Computed values

We ran HSE06-D3(BJ)//r2SCAN+rVV10 with a CCSD(T) cluster correction on the etch step (*O)2SiF2 + CHF3(g) → (*O)SiF3 + *OCHF2 (CHF3 breaking the Si-O back bond; once the site has reacted with 1 HF) on α-cristobalite SiO2(101) surface with a coverage of 4.9 F/nm² (simulation cell of 1.63 nm²) (remark: not checked against measurements) and found that its adsorption energy before reaction (negative if bound) is -0.19 eV and its reaction energy (from the separated reactants to the product) is 0.18 eV.
We ran HSE06-D3(BJ)//r2SCAN+rVV10 with a CCSD(T) cluster correction on the reaction SnH4(g) → SnH3* + H* (dissociative adsorption) at the two atoms of one dimer (bare Si and bare Si) on hydrogen-passivated (2×1) reconstruction of the silicon (001) surface, outside the reaction site (A = 2.36 nm² per surface cell) (remark: not checked against measurements) and found that its adsorption energy before reaction (negative if bound) is -0.52 eV and its reaction energy (from the separated reactants to the product) is -2.76 eV.